Computed values

r²SCAN gives the 121Sb Mössbauer parameters of OsPtSb2Ti2 (I-42d) a δIS (Sb, rel. to InSb) of 2.79 mm/s, a quadrupolar coupling constant at the Sb nucleus of 3.18 mm/s, a Vzz(Sb) of -7.25 ×10²¹ V/m² and a η of the EFG at Sb of 0.85.
r²SCAN predicts that the 121Sb Mössbauer parameters of HfSb2Sc (R-3m) has a δIS (Sb, rel. to InSb) of 1.66 mm/s, a quadrupolar coupling constant at the Sb nucleus of 0.22 mm/s, a Vzz(Sb) of -0.50 ×10²¹ V/m² and a η of the EFG at Sb of 0.00.
r²SCAN gives the 121Sb Mössbauer parameters of CsO6PoSb (Imma) a δIS (Sb, rel. to InSb) of 8.66 mm/s, a quadrupolar coupling constant at the Sb nucleus of 2.78 mm/s, a Vzz(Sb) of -6.35 ×10²¹ V/m² and a η of the EFG at Sb of 0.17.
r2SCAN+rVV10 predicts that the 121Sb Mössbauer spectrum of SbAsTe3 (Pnma) has a δIS (Sb, rel. to InSb) of -5.67 mm/s, a quadrupolar coupling constant at the Sb nucleus of -2.04 mm/s, a Vzz(Sb) of 4.65 ×10²¹ V/m² and a η of the EFG at Sb of 0.67.
r2SCAN+rVV10 predicts that the 121Sb Mössbauer spectrum of AgSb2Se4 (C2/m) has a δIS (Sb, rel. to InSb) of -6.09 mm/s, a quadrupolar coupling constant at the Sb nucleus of -1.56 mm/s, a Vzz(Sb) of 3.55 ×10²¹ V/m² and a η of the EFG at Sb of 0.15.
r2SCAN+rVV10 gives the 121Sb Mössbauer parameters of Cs2NaSb2Tl (Ibam) a δIS (Sb, rel. to InSb) of 0.08 mm/s, a quadrupolar coupling constant at the Sb nucleus of 12.50 mm/s, a Vzz(Sb) of -28.5 ×10²¹ V/m² and a η of the EFG at Sb of 0.06.
r²SCAN predicts that the 121Sb Mössbauer parameters of Cu10S13Sb4Zn2 (I-42m) has a δIS (Sb, rel. to InSb) of -2.88 mm/s, a quadrupolar coupling constant at the Sb nucleus of 11.46 mm/s, a Vzz(Sb) of -26.1 ×10²¹ V/m² and a η of the EFG at Sb of 0.37.
r2SCAN+rVV10 predicts that the 121Sb Mössbauer spectrum of La3GaSb (P21/m) has a δIS (Sb, rel. to InSb) of 1.27 mm/s, a quadrupolar coupling constant at the Sb nucleus of 1.29 mm/s, a Vzz(Sb) of -2.94 ×10²¹ V/m² and a η of the EFG at Sb of 0.93.